rev-vdW-DF2//r²SCAN+rVV10 run on silicon (100) surface, 2×1 dimer reconstruction, with one hydrogen atom on each dimer atom, reaction Si-H* + MoOF4 → Si-F* + MoHOF3, 1.18 nm² supercell (remark: r2SCAN+rVV10 missed its lab check on barriers) finished: transition-state energy referenced to the reactants at infinite separation = 0.41 eV
harmonic transition-state theory on r²SCAN+rVV10//rev-vdW-DF2 run on the reaction SiH4* → SiH3* + H* on Si-terminated ZrSi2(021) (axes c < a < b) (remark: the same calculation in rev-vdW-DF2 missed its lab check on barriers; DFT didn't follow the whole path) finished: decadic logarithm of the forward rate coefficient in s⁻¹ at 200 °C = 10.1, decadic logarithm of the forward rate coefficient in s⁻¹ at 300 °C = 10.4, decadic logarithm of the forward rate coefficient in s⁻¹ at 400 °C = 10.6, log₁₀(k_−1/s⁻¹), reverse step, per site with θ = 1 for each reacting adsorbate, T = 300 °C = -2.3, log10 of the reactive sticking probability at 300 °C = -1.7